DFT (LDA) run on Co5Cu3 (Fmm2, no. 42), -1.5% biaxial strain in the (010) plane finished: net magnetic moment μ = 0.93 μB/atom
DFT (r2SCAN) run on Li4TaFe3O8 (P2, no. 3) finished: net magnetic moment μ = 0.31 μB/atom
DFT (r2SCAN) run on CdNiTiTe4, sheet finished: net magnetic moment μ = 0.28 μB/atom
DFT-PBEsol run on TiV2NbO8 (Cmmm), -1.5% biaxial strain in the (001) plane, other dimensions held finished: net magnetic moment μ = 0.25 μB/atom